Hf6N2O in P-31m, No. 162, point defect Se(N), 1 of 6 replaced by PBEsol -> density of electronic states g(E) within roughly 0.4 eV on either side of the Fermi level 0.612 states/eV per atom
MnIr2Al3(101) slab in P4/mmm, No. 123, 11.2-Å-thick slab by SevenNet-l3i5 (machine-learned potential) -> surface energy per unit area 1.88 J m⁻²
FeAs, film with its surfaces parallel to the (001) planes, slab thickness of about 9 Å by HISS (remark: not the ground state) -> density of electronic states g(E) within roughly 0.2 eV on either side of the Fermi level 0.176 states/eV per atom, spin polarization P close to the Fermi level 75.91 %, largest atomic spin magnetic moment 3.002 μB
Y2Ir3Si5 in C2/c, No. 15, point defect Pb(Si) (site 1 of 3), 1 of 20 replaced by r²SCAN -> cell length a 12.99 angstrom, cell parameter along the b axis 9.925 angstrom, unit-cell parameter c 5.836 angstrom, mean dopant–neighbour distance over the 4 closest atoms 2.645 angstrom, ΔV/V (per-atom volumes) 1.862 %
WAgCu, film with its surfaces parallel to the (100) planes, slab thickness of about 11 Å by r2SCAN-L -> density of electronic states g(E) within roughly 0.2 eV on either side of the Fermi level 0.624 states/eV per atom
NbWS3Se in Pm, neutral W vacancy, 36-atom cell by HSE06+D3(BJ) -> density of electronic states g(E) within roughly 0.4 eV on either side of the Fermi level 0.354 states/eV per atom
Sr2HfBiO6(010) slab in P2_1/c, No. 14, 11.9-Å-thick slab by r²SCAN -> mean nearest-neighbour distance 2.118 angstrom, extent of the slab's atomic coordinates along the surface normal 10.89 angstrom, closest atom–atom distance 1.895 angstrom
Ni3AuSn6 in R-3m, No. 166 by MACE-MPA-0 (machine-learned potential) -> volume per atom 20.6 Å³ per atom
B4PAsBiSb in Pm, No. 6 by PET-OMAD-S (machine-learned potential) -> ΔEf 0.32 eV per atom
Ca2Cu4AlGe3 in C222, Au substituting for Cu (site 3 of 3), 1 in 12 by PBEsol -> substitutional energy -0.52 eV
Hf3VS2Se6 in Cm, No. 8, nanosheet, N = 2 layers by r2SCAN+D3(BJ) -> density of electronic states g(E) within roughly 0.2 eV on either side of the Fermi level 0.201 states/eV per atom, spin polarization P close to the Fermi level 70.89 %, largest atomic spin magnetic moment 1.292 μB
SiO2 in C2/m, H substituting for O (site 4 of 8), 1 in 24 by HISS -> calculated maximum bandgap in the neighbourhood of the Fermi energy 4.854 eV, calculated energy gap between occupied and unoccupied states 2.968 eV, total magnetization of the cell 1 μB, largest atomic spin magnetic moment 0.100 μB; vs expt.: undoped SiO2 (amorphous, fused silica): band gap = 9.0 eV (298 K)